DFT results

DFT (r2SCAN) run on amorphous 5:1:3 indium-gallium-zinc oxide, 12 O atoms (those within 4 Å of the defect) at an O vacancy (charge +2; the missing O was bonded to 2 In and 2 Zn; nearest metals Zn at 1.8 Å, Zn at 2.0 Å, In at 2.4 Å, In at 2.4 Å and Ga at 3.1 Å) (remark: not checked against measurements; a learned potential made the glass; includes a lasting rearrangement of the glass; without the cell's charged background, about 0.2 eV higher per unit of positive charge) finished: mean initial-state ΔE_B(O 1s) relative to the same atoms with no defect = -0.03 eV
DFT (r2SCAN) run on amorphous In-Ga oxide (In:Ga = 3:1), 11 O atoms (those within 4 Å of the defect) at interstitial H (charge -1; as H on metal; nearest metals In at 1.9 Å, In at 2.0 Å, Ga at 2.7 Å, In at 3.2 Å and In at 3.2 Å) (remark: not checked against measurements; a learned potential made the glass; usually not the lowest form at this charge; includes a lasting rearrangement of the glass; without the cell's charged background, about 0.2 eV higher per unit of positive charge) finished: mean initial-state ΔE_B(O 1s) relative to the same atoms with no defect = 0.00 eV